First-principles data

| formula | case | functional | remark | a-axis high-frequency permittivity ε$_{∞}$ | ε$_{∞}$ along b | optical dielectric constant along the c axis |
|---|---|---|---|---|---|---|
| perovskite SrHfO$_{3}$ with 1 Zn_Hf and 2 Nb_Hf substitutions in 8 formula units | minimum-energy configuration among those sampled, fully optimized, P$\bar{1}$ symmetry, a ≤ b ≤ c in pseudocubic notation | DFT (LDA) | the same calculation in PBEsol on the r2SCAN+rVV10 structure missed its lab check | 4.71 | 4.68 | 4.70 |
| perovskite superlattice with CaTiO$_{3}$ and CaZrO$_{3}$ layered parallel to the (110) plane | cation planes per layer: 1 and 1 alternating, stress: 0, space group: P21/c, axes: pseudocubic, a ≤ b | DFT (PBEsol) | the same calculation in PBEsol on the r2SCAN+rVV10 structure missed its lab check | 5.20 | 5.14 | 4.84 |
| perovskite polymorph of KNbO$_{3}$ | monoclinic Cm film, (110) epitaxy, isotropic in-plane strain +2%, pseudocubic b ≥ a | PBEsol on r2SCAN+rVV10 geometries | this method missed its lab check; functionals give different space groups; one mode may be slightly unstable | 5.39 | 5.39 | 4.99 |
| Ruddlesden-Popper Sr$_{5}$Ti$_{4}$O$_{13}$ with 2 Sr replaced by Ca per 2 formula units | lowest arrangement found, stress-free, space group Cc, the ideal Ruddlesden-Popper cell's axes a ≤ b | DFT (PBEsol) | the same calculation in PBEsol on the r2SCAN+rVV10 structure missed its lab check | 5.81 | 5.81 | 5.64 |
| perovskite KTaO3 | (111) film at -2% biaxial strain, space group R-3m, pseudocubic axes a ≤ b ≤ c | PBEsol on r2SCAN+rVV10 geometries | this method missed its lab check | 5.42 | 5.42 | 5.42 |
| rock-salt SrO with 1 Mg for Sr in 16 formula units | stress-free, space group R3m, pseudocubic axes a ≤ b ≤ c | DFT (LDA) | the same calculation in PBEsol on the r2SCAN+rVV10 structure missed its lab check | 3.87 | 3.87 | 3.87 |